Calculated properties

We ran SevenNet-l3i5 (machine-learned potential) on CuZnAlAs2 in Pmmm and found that its average volume per atom is 20.5 A^3/atom.
We ran PBE on Cu2Zn3O5 in Imm2 and found that its DOS within ~0.2 eV of E_F is 0.482 states/eV per atom, its spin polarization ratio near the Fermi energy is -65.05 % and its maximum local spin moment is 0.558 Bohr magnetons.